Simulation summary

According to MACE-MPA-0 (machine-learned potential), ordered ZnAl0.5In0.5NO (space group Pc) has a modulus of rigidity (Hill average) of 55.36 GPa, an E_VRH of 145.0 GPa, a largest normal-mode wavenumber at the simulation cell's Brillouin-zone center of 690.9 cm⁻¹, a ΔE_mix vs. Pca21 ZnAlNO and Pca21 ZnInNO of 28.68 meV per atom, a ν (Hill average) of 0.309 and a longitudinal wave speed cL in a polycrystal of 6.086 km s⁻¹.